First-principles data

compound  space group  case  method  remark  result
wurtzite GaN  P63mc  Li on Ga's site next to Sn on Ga's site, charge -1, atom: Sn with 4 N at 1.99 to 2.09 Å, part of the defect  r2SCAN ΔSCF  such values missed their lab check, which had only other elements  Sn 3d core-level shift with respect to Sn_Ga in the +1 charge state -0.95 eV; Sn 3d BE shift due to initial-state effects, relative to the Sn-on-Ga defect at q = +1 -0.96 eV; core-hole screening contribution to the Sn 3d binding-energy shift with respect to substitutional Sn_Ga with charge +1 0.01 eV
C  Fd3̄m, cubic  Mg at a substitutional site neighboring Sn at a substitutional site, charge 0, atom: Sn with 6 C at 1.97 to 2.32 Å and 1 Mg at 2.26 Å, part of the defect  PBEsol ΔSCF on r2SCAN geometries  such values missed their lab check, which had only other elements; one k-point can split like atoms by about 0.3 eV  Sn 3d core-level shift with respect to Sn_C in the 0 charge state -0.15 eV
CuAu-I ordered In₀.₅Ga₀.₅As  P4̄m2, tetragonal  Sn-on-In substitution neighboring an As vacancy, In and Ga in alternate (001) planes (the real alloy is mostly random), charge 0, atom: Sn with 3 As at 2.66 to 2.73 Å and 1 In at 3.23 Å, part of the defect  PBEsol ΔSCF on r2SCAN geometries  such values missed their lab check, which had only other elements; one k-point can split like atoms by about 0.3 eV; less sure, as charge may have moved towards the hole  Sn 3d core-level shift with respect to Sn_In in the +1 charge state -0.91 eV